Computed values

According to evGW0@PBEsol, CdIn₂SiO₆ [R3̄] has a computed min. direct gap of 2.845 eV. At the PBEsol level, In₂NAs [P3m1] (under biaxial strain of +3% in the (101̄0) plane, other dimensions fixed) shows an electron-phonon coupling parameter of 0.290 and an electronic mean free path at T = 300 K of 9.395 nm. At the PBEsol level, Cs₂Na₂MgZnO₄ [C2] shows a cell volume per atom of 16.5 Å³/atom. At the PBEsol level, CaAu₅Zn [I4̄m2] (in the SrAu₅Zn lattice) shows an intrinsic resistivity at 300 K of 21.5 μΩ-cm. At the r2SCAN+rVV10 level, W₃Se₂Te₄ [P6̄m2] (uniaxial ε_[0001] = -2.4%, ε⊥ = 0) shows a mean nearest-neighbor separation of 2.658 Å, a shortest Te–neighbor distance in the first coordination shell of 2.705 Å and a maximum first-shell bond length around tellurium of 2.706 Å. At the r2SCAN level, CuSn₂Sb [R3̄m] shows a N(E) within ~0.2 eV of EF of 0.454 states/eV per atom, a mean Fermi velocity ⟨vF⟩ of 9.349 10⁵ m/s, a ħω_p (directional average) of 8.117 eV, an ωp ∥ c of 9.222 eV, a ⟨ρλ⟩ (orientational average) of 9.139 10⁻¹⁶ Ω m² and a basal-plane resistivity scaling figure of merit (ρ0λ) of 10.77 10⁻¹⁶ Ω m². According to revPBE0, HgCdSeTe [I2₁2₁2₁] has a computed energy gap of 1.21 eV. At the LDA level, IrPt₂Fe [Pmmm] (remark: not the ground state) shows a total magnetic moment per atom of 0.73 μB per atom.